We ran DD-PBE0 on HSE06 geometries on a magnesium atom occupying a zirconium lattice site next to a tantalum atom occupying a zirconium lattice site (Mg_Zr–Ta_Zr) in monoclinic ZrO2 (space group P2_1/c, no. 14) (charge 0, spin 1/2, about C1 symmetry, nucleus: Zr with 7 O at 2.06 to 2.26 Å, 2.26 Å from the atom with the most spin) (remark: this charge is never the stable one; the isotropic part is numerically unsure by about 3 MHz; the isotropic part lacks core polarization) and found that its isotropic ⁹¹Zr hyperfine coupling a is 9.55 MHz.
We ran TASK on O_i near the a-HfO2/a-InGa3Zn2O8 interface (3.1 Å into the amorphous HfO2 from interface 1, bonded to 1 Hf + 2 O at charge +2, bonded to 4 Hf at charge -2) (remark: one site in one model; a metastable level in HSE06; includes a wider rearrangement of the stack; the defect moves or rebonds away from this site; not converged with the cell's size; its depth differs with its charge; the same calculation in HSE06 missed its lab check) and found that its transition level above valence band of amorphous InGa3Zn2O8 (0/-1) is 1.19 eV and its transition level above valence band of amorphous InGa3Zn2O8 (-1/-2) is 1.08 eV.
We ran RPBE//rev-vdW-DF2 on the reaction Co(tmeda)Cl2* → CoCl2* + tmeda* on Si-terminated CoSi2(111) precovered with 16.1 Si per nm² (1.49 nm² cell, tmeda: tetramethylethylenediamine) (remark: the clean surface was searched harder than the layer; only an estimate, as no saddle converged; a reactant or product has no intact minimum) and found that its energy of the transition state less that on the clean surface, both relative to the gas is 0.06 eV.
We ran B3LYP-D4/C-PCM on In–O bond cleavage in In(OH)F(H2O)-OIn(OH)2(H2O) (a cluster model of In2O3) by HF together with H3O⁺ in aqueous solution (3 further explicit waters, etchant at 1 mol/L, its parts already together, a path on which the metal first binds the new group) (remark: this method missed its lab check; a structure keeps a stray imaginary mode; the metal has fewer neighbors than in many solids, so may react far more easily than its film; the metal may hold too few waters; ωB97M-V's barriers on metals are below measured ones; forms with a further bridge, which can be much lower, were left out) and found that its Gibbs energy rise at 25 °C (between the two points that set ωB97M-V's barrier) is 58.9 kJ/mol.
When Y on Zr's site in HfZrO4 (space group Pc) (polar orthorhombic phase, Hf and Zr in alternate (001) planes, charge +1, spin 1, about C1 symmetry, nucleus: Y with 8 O at 2.14 to 3.04 Å, part of the defect, 2.38 Å from the atom with the most spin) is calculated with DD-PBE0 on HSE06 geometries (remark: a lower, rearranged state exists), the net spin on the atom (in its Voronoi cell) is -0.005 electrons.
We ran RPBE//r2SCAN+rVV10 on the etch step (*N)2(*NH)SiH + HCl(g) → (*N)2(*NH)SiCl + H2(g) (HCl replacing H) on β-Si3N4(0001) with 6.0 NH and 6.0 Si-H per nm² (1.50 nm² cell) (remark: not checked against measurements) and found that its adsorption energy before reaction (negative if bound) is -0.06 eV, its reaction energy (from the separated reactants to the separated products) is -0.62 eV, its reaction energy (from the separated reactants to the adsorbed products, before desorption) is -0.60 eV and its desorption energy of the gaseous product is -0.03 eV.
When the reaction Zr(CH3)Cp2Cl* + H* → ZrCp2Cl* + CH4* on Al-terminated D023-ZrAl3(110) is calculated with r2SCAN+rVV10//rev-vdW-DF2 (remark: this method puts whole depositions too far uphill), the reaction energy (each species adsorbed separately) is -0.66 eV.
When an O atom (bonded to 3 In; 3.17 Å from the defect) at an O vacancy holding one H (charge +1; as H on metal; the missing O was bonded to 2 In and 2 Zn; nearest metals Zn at 2.0 Å, In at 2.1 Å, In at 2.4 Å, Zn at 2.5 Å and Zn at 3.5 Å) in In-Ga-Zn oxide (amorphous, 2:1:3 metal atomic ratio) is calculated with LAK on r2SCAN geometries (remark: such values missed their lab check; a learned potential made the glass), the quadrupole coupling C_Q of ¹⁷O is 4.76 MHz.
When a lithium atom occupying a gallium lattice site next to a nitrogen atom occupying an oxygen lattice site (Li_Ga–N_O) in beta-Ga2O3 (charge +2, spin 1/2, on the Ga site with 4 O at a mean 1.84 Å and the O site with 3 Ga at a mean 1.87 Å, about C1 symmetry, nucleus: Ga with 3 O at 1.80 to 1.86 Å and 1 N at 2.06 Å, 2.06 Å from the atom with the most spin) is calculated with DD-PBE0 on HSE06 geometries (remark: the isotropic part lacks core polarization), the isotropic ⁶⁹Ga hyperfine coupling a is -2.51 MHz and the axial ⁶⁹Ga hyperfine coupling b (A∥ = a + 2b) is 7.54 MHz.
When an In atom (bonded to 5 O and 1 H; to 5 O without the defect; 2.29 Å from the defect) at an O vacancy holding one H (charge -1; as H on metal; the missing O was bonded to 3 In; nearest metals In at 2.0 Å, In at 2.1 Å, In at 2.3 Å, In at 3.1 Å and In at 3.3 Å) in In-Ga-Zn oxide (amorphous, 4:1:1 metal atomic ratio) is calculated with r2SCAN (remark: not checked against measurements; a learned potential made the glass; metals trap two of the electrons, and in HSE06 such forms are almost never as stable as charge +1; includes a lasting rearrangement of the glass; without the cell's charged background, about 0.2 eV higher per unit of positive charge; with the core hole its sign may differ), the initial-state In 1s binding-energy shift (relative to its element's mean in the defect-free film) is -0.17 eV and the initial-state In 1s binding-energy shift (relative to the same atom without the defect) is -0.03 eV.
When the reaction O-Co(iPr-amd)* + NH3 → O-Co(NH2)* + HiPr-amd (co-reactant's ligand exchange; following O-H* + Co(iPr-amd)2 → O-Co(iPr-amd)* + HiPr-amd; the grafted Co is bonded to one O and one OH of the surface; iPr-amd = N,N'-diisopropylacetamidinato) on α-cristobalite SiO2(101) with 4.9 single silanols per nm² (1.63 nm² cell) is calculated with transition-state theory on HSE06-D3(BJ)//r2SCAN+rVV10 (remark: r2SCAN+rVV10 missed its lab check on barriers; a barrierless path may exist; the products lie above the transition state; the reference surface isn't in its lowest form; the reference surface relaxed to a lower form), the log10 of the rate constant of crossing the barrier in s⁻¹ (from the adsorbed state, 400 °C) is 8.2.
When an O atom (bonded to 3 In at 2.08 to 2.16 Å) in amorphous InZnO_x (In/Zn = 1/1) (defect-free, quenched sample 7) is calculated with r2SCAN with semicore states (remark: such values missed their lab check; a learned potential made the glass), the quadrupole coupling C_Q of ¹⁷O is 4.24 MHz.
We ran r2SCAN+rVV10 on an I atom (bonded to Ti of the surface) of reacted SiI4 (split into I3Si (on Ti) and I (on Ti)) on bare TiN(100) (coverage 0.86 per nm²) (remark: other products may be lower) and found that its bond length I-Ti (to the surface) is 2.77 Å and its height above the adsorbate-free surface's top heavy atom is 2.8 Å.
We ran r2SCAN on an O atom (bonded to 4 In; 3.35 Å from the defect) at interstitial H (charge +1; as a hydroxyl; nearest metals Ga at 2.5 Å, In at 2.5 Å, In at 2.6 Å, In at 2.6 Å and In at 3.1 Å) in amorphous InGaO_x (In/Ga = 3/1) (remark: such values missed their lab check; a learned potential made the glass) and found that its quadrupole coupling C_Q of ¹⁷O is 3.36 MHz and its field-gradient asymmetry η is 0.83.
We ran RPBE on MgF2 (space group P42/mnm) (rutile-type structure, in shear on (001) along [010], other stresses relaxed) and found that its true shear stress (at 21% shear strain) is 9.55 GPa, its true shear stress (at 24.5% shear strain) is 10.8 GPa, its true shear stress (at 28% shear strain) is 11.8 GPa, its true shear stress (at 29.8% shear strain) is 11.9 GPa, its true shear stress (at 31.5% shear strain) is 11.8 GPa and its true shear stress (at 35% shear strain) is 10.5 GPa.
When a C atom (in C7H12NOZr; bonded to 3 H and N; one of 2 alike) of the adsorbed product of the step O-Zr(C5H5)(NMe2)2* + H2O → O-Zr(C5H5)(NMe2)(OH)* + HNMe2 (earlier: ZrCp(NMe2)3 binds at O-H and loses NMe2 as HNMe2) on hydroxylated monoclinic HfO2(-111), with 2.3 terminal OH and 2.3 bridging OH per nm² (coverage 0.76 per nm²) is calculated with r2SCAN+rVV10 (remark: the product may have lower forms), the shortest bond length C-H is 1.09 Å, the longest bond length C-H is 1.10 Å, the bond length C-N is 1.47 Å and the height above the adsorbate-free surface's top heavy atom is 1.4 Å.